First-principles data

1. YNbN2 (yttrium niobium nitride) [P6_3/mmc, No. 194], biaxial ε∥ = +4.5%, (0001) plane: r2SCAN meta-GGA E_strain 74.98 meV/atom, average of the two in-plane principal stresses (tension taken as positive) 20.57 GPa
2. Al4PAs2Sb [P-42m, No. 111], uniaxial strain ε = +1.2% along [110]: PET-OMat-S (machine-learned potential) E_strain 0.948 meV/atom, uniaxial stress σ (positive in tension) 1.071 GPa
3. Ni2In3 intermetallic [P-3m1, No. 164], biaxial ε∥ = +2%, (11-20) plane: HSE06 hybrid DFT (remark: doubtful) E_strain 7.456 meV/atom
4. ordered Mo0.25W0.75O3 [Pm, No. 6], biaxial ε∥ = +0.8%, (001) plane: HSE06 hybrid DFT E_strain 1.597 meV/atom, average of the two in-plane principal stresses (tension taken as positive) 2.337 GPa
5. Al3NPAs [Imm2, No. 44], uniaxial strain ε = +1% along [010]: LAK E_strain 0.850 meV/atom, uniaxial stress σ (positive in tension) 1.600 GPa
6. Al3B2As5 [R3m, No. 160], biaxial ε∥ = +2.4%, (10-10) plane: r2SCAN meta-GGA E_strain 13.53 meV/atom, average of the two in-plane principal stresses (tension taken as positive) 4.546 GPa
7. ScSnSbTe4 [R3m], -1% uniaxial strain along [0001]: optB88-vdW E_strain 0.493 meV/atom, uniaxial stress σ (positive in tension) -0.403 GPa
8. cadmium silicon phosphide chalcopyrite, uniaxial strain ∥ [100]: +1.5%, transverse dimensions constant: r2SCAN+D3(BJ) E_strain 1.892 meV/atom, uniaxial stress σ (positive in tension) 1.918 GPa
9. AlSiS [R-3m], +0.75% biaxial strain in the (0001) plane: r2SCAN+rVV10 E_strain 1.182 meV/atom, average of the two in-plane principal stresses (tension taken as positive) 1.202 GPa
10. Al4NP2As [Pmm2, No. 25], uniaxial strain ε = -0.5% along [001]: DFT-LDA E_strain 0.114 meV/atom, uniaxial stress σ (positive in tension) -0.368 GPa
11. In2GaP2As [I-4m2, No. 119], biaxial ε∥ = -1.5%, (001) plane: GFN1-xTB (tight binding) E_strain 2.805 meV/atom, average of the two in-plane principal stresses (tension taken as positive) -1.204 GPa
12. Ba3Sc2Cu2O5S2 [I4/mmm], -0.75% uniaxial strain along [001]: r2SCAN meta-GGA E_strain 0.226 meV/atom, uniaxial stress σ (positive in tension) -0.576 GPa
13. HgGeS [P3m1, No. 156], biaxial ε∥ = +1.2%, (0001) plane: rVV10 E_strain 0.920 meV/atom, average of the two in-plane principal stresses (tension taken as positive) 0.438 GPa
14. Mn6N (manganese nitride) [P-31m, No. 162], +1.6% biaxial strain parallel to (0001), zero out-of-plane strain: SevenNet-l3i5 (machine-learned potential) E_strain 4.704 meV/atom, average of the two in-plane principal stresses (tension taken as positive) 5.287 GPa
15. AlBP2 [P3m1], +1% uniaxial strain along [11-20]: DFT (PBEsol) E_strain 0.876 meV/atom, uniaxial stress σ (positive in tension) 1.787 GPa
16. ZnAl4Sb4S [R3m, No. 160], +3.38% shear deformation between [0001] and [1-100]: OFR2 E_strain 2.501 meV/atom, shear stress 0.849 GPa
17. boron phosphide [P-6m2, No. 187], uniaxial strain ε = -2% along [1-100]: r2SCAN+rVV10 E_strain 8.075 meV/atom, uniaxial stress σ (positive in tension) -7.907 GPa
18. α-silver gallium oxide [R-3m, No. 166], uniaxial strain ε = -1.5% along [1-100]: BEEF-vdW E_strain 1.782 meV/atom, uniaxial stress σ (positive in tension) -2.824 GPa
19. ordered Rb0.8K0.2H [R-3m, No. 166], biaxial ε∥ = -1%, (0001) plane: DFT (PBEsol) E_strain 0.420 meV/atom, average of the two in-plane principal stresses (tension taken as positive) -0.270 GPa
20. niobium arsenide [I4_1md, No. 109], biaxial ε∥ = +2%, (110) plane: DFT (PBEsol) E_strain 15.70 meV/atom, average of the two in-plane principal stresses (tension taken as positive) 7.190 GPa
21. silicon carbide [P3m1, No. 156], uniaxial strain ε = -3% along [11-20]: Vashishta (force field) E_strain 10.10 meV/atom, uniaxial stress σ (positive in tension) -10.47 GPa
22. baddeleyite-type titanium dioxide [P2_1/c, No. 14], +3% shear deformation between [100] and [010]: PET-OMat-S (machine-learned potential) E_strain 2.750 meV/atom, shear stress 2.963 GPa
23. Pb3Sn2SeTe4 [I4mm, No. 107], uniaxial strain ∥ [100]: +2.4%, transverse dimensions constant: r2SCAN meta-GGA E_strain 4.317 meV/atom, uniaxial stress σ (positive in tension) 1.712 GPa
24. In4S4TeSe [Imm2, No. 44], +3% shear deformation between [010] and [001]: DFT (PBEsol) E_strain 1.051 meV/atom, shear stress 0.365 GPa